Computed values

gas-phase dissociative ionization e⁻ + Htriaz → (CH3)2CHNHNNC(CH3)2 + H⁺ + 2 e⁻, parent molecule: 1,3-diisopropyltriazene by ωB97M-V//ωB97X-D3(BJ) → Eth (thermochemical, 0 K) 16.70 eV
the gas-phase dissociative electron attachment e⁻ + TeH(OEt) → TeH + OEt⁻ by PBE0-D3(BJ)//ωB97X-D3(BJ) (remark: not checked against measurements) → Eth (thermochemical, 0 K) 0.40 eV
Cl⁻ formation from gaseous HfClBr by electron-induced ion-pair dissociation, leaving HfBr⁺ by ωB97M-V//ωB97X-D3(BJ) (remark: not checked against measurements; spin-contaminated) → Eth (thermochemical, 0 K) 8.64 eV
the gas-phase dissociative ionization e⁻ + MgCl(NHMe) → MgCl + NHMe⁺ (rearranged) + 2 e⁻ by ωB97M-V//ωB97X-D3(BJ) (remark: not checked against measurements) → Eth (thermochemical, 0 K) 9.12 eV
gas-phase ion-pair formation e⁻ + GaMe2(GeH3) → GaMe(GeH3)⁺ + CH3⁻ + e⁻ by CCSD(T)//ωB97X-D3(BJ) (remark: not checked against measurements) → Eth (thermochemical, 0 K) 9.18 eV
electron-impact dissociative attachment of RhF(NH2) gas forming Rh(NH2) and F⁻ by PBE0-D3(BJ)//ωB97X-D3(BJ) (remark: not checked against measurements; a ground state's spin is unsure) → Eth (thermochemical, 0 K) 0.99 eV
gas-phase dissociative electron attachment e⁻ + BH2(NEt2) → BH2⁻ + NEt2 by B2GP-PLYP-D3(BJ)//ωB97X-D3(BJ) (remark: not checked against measurements; a ground state's spin is unsure) → Eth (thermochemical, 0 K) 5.40 eV
gas-phase dissociative electron attachment e⁻ + CoCp(CO)(NH3) → CoCp(NH3)⁻ (as loosely held pieces) + CO by ωB97M-V//ωB97X-D3(BJ) (remark: not checked against measurements; a ground state's spin is unsure; a structure keeps a stray imaginary mode) → Eth (thermochemical, 0 K) 1.49 eV
gas-phase dissociative electron attachment e⁻ + InMe3(CO) → InMe2(CO) + CH3⁻ by ωB97M-V//ωB97X-D3(BJ) (remark: not checked against measurements) → Eth (thermochemical, 0 K) 2.73 eV
electron-impact dissociative attachment of SnFCl3 gas forming SnCl3 and F⁻ by r²SCAN-D4//ωB97X-D3(BJ) (remark: not checked against measurements) → Eth (thermochemical, 0 K) 1.24 eV
gas-phase dissociative ionization e⁻ + SiMe2Cl2 → SiMe2Cl⁺ + Cl + 2 e⁻ by PBE0-D3(BJ)//ωB97X-D3(BJ) (remark: not checked against measurements) → Eth (thermochemical, 0 K) 11.58 eV
gas-phase dissociative electron attachment e⁻ + iPr-fmd → (CH3)2CHNCHNC(CH3)2⁻ + H, parent molecule: the neutral radical of the N,N'-diisopropylformamidinato ligand by ωB97M-V//ωB97X-D3(BJ) (remark: not checked against measurements) → Eth (thermochemical, 0 K) 1.54 eV
electron-attachment-induced OH loss from gas-phase MoO(OH)2 giving MoO(OH)⁻ by ωB97M-V//ωB97X-D3(BJ) (remark: not checked against measurements; a ground state's spin is unsure) → Eth (thermochemical, 0 K) 3.33 eV
the gas-phase dissociative electron attachment e⁻ + GeMe3(Me-amd) → GeMe2(Me-amd) + CH3⁻, Me-amd: N,N'-dimethylacetamidinato by B2GP-PLYP-D3(BJ)//ωB97X-D3(BJ) (remark: not checked against measurements) → Eth (thermochemical, 0 K) 3.41 eV
gas-phase DEA reaction AsOBr + e⁻ → AsO⁻ + Br by CCSD(T)//ωB97X-D3(BJ) (remark: not checked against measurements) → Eth (thermochemical, 0 K) 1.54 eV
polar dissociation of an isolated NiCl2(NH3) molecule to NiCl2⁻ and NH3⁺ by electron impact by B2GP-PLYP-D3(BJ)//ωB97X-D3(BJ) (remark: not checked against measurements) → Eth (thermochemical, 0 K) 7.85 eV
electron-impact dissociative attachment of RuO4 gas forming RuO3 and O⁻ by CCSD(T)//ωB97X-D3(BJ) (remark: not checked against measurements; some of this molecule's thresholds have a large triples correction) → Eth (thermochemical, 0 K) 2.50 eV
gas-phase dissociative electron attachment e⁻ + SiBr(OMe)3 → SiBr(OMe)2 + OCH3⁻ by ωB97M-V//ωB97X-D3(BJ) (remark: not checked against measurements) → Eth (thermochemical, 0 K) 3.74 eV
the gas-phase dissociative ionization e⁻ + Hdmpd → CH3C(CH)CH3 + CH3CCH2⁺ + 2 e⁻, parent molecule: 2,4-dimethyl-1,3-pentadiene by PBE0-D3(BJ)//ωB97X-D3(BJ) → Eth (thermochemical, 0 K) 12.12 eV
gas-phase dissociative ionization e⁻ + TiCpMe3 → TiCpMe2 + CH3⁺ + 2 e⁻ by ωB97M-V//ωB97X-D3(BJ) (remark: not checked against measurements) → Eth (thermochemical, 0 K) 12.01 eV
gas-phase dissociative ionization e⁻ + Fe(C4H6)(CO) → Fe(CO)⁺ + 1,3-C4H6 + 2 e⁻, ligand: butadiene by PBE0-D3(BJ)//ωB97X-D3(BJ) (remark: not checked against measurements) → Eth (thermochemical, 0 K) 8.98 eV
electron-impact cracking of NbOCl gas to NbO⁺ + Cl + 2e⁻ by B2GP-PLYP-D3(BJ)//ωB97X-D3(BJ) (remark: not checked against measurements) → Eth (thermochemical, 0 K) 11.62 eV
the gas-phase ion-pair formation e⁻ + NbO(OMe)3 → Nb(OMe)3⁺ + O⁻ + e⁻ by ωB97M-V//ωB97X-D3(BJ) (remark: not checked against measurements) → Eth (thermochemical, 0 K) 11.83 eV
electron-attachment-induced NH2 loss from gas-phase SiF3(NH2) giving SiF3⁻ by r²SCAN-D4//ωB97X-D3(BJ) (remark: not checked against measurements) → Eth (thermochemical, 0 K) 2.64 eV